First-principles data

Within PBEsol on r²SCAN geometries, the model's 4 Hf atoms bonded to eight O in the monoclinic HfO2(010) in a stack of monoclinic HfO2(010) between TiN(001) electrodes with 7.5 more O per nm² (remark: atoms' shifts narrowly missed their lab check; one small model of the interface; the shift's zero is unsure by a few tenths of an eV; the frozen core made Hf's shifts 21% too large in test molecules) is found to have a mean initial-state Hf 4f binding-energy shift (relative to the mean line 3 to 5.5 Å from the metal in the monoclinic HfO2(010)) of 0.30 eV, a lowest initial-state Hf 4f binding-energy shift (relative to the mean line 3 to 5.5 Å from the metal in the monoclinic HfO2(010)) of 0.20 eV and a highest initial-state Hf 4f binding-energy shift (relative to the mean line 3 to 5.5 Å from the metal in the monoclinic HfO2(010)) of 0.39 eV.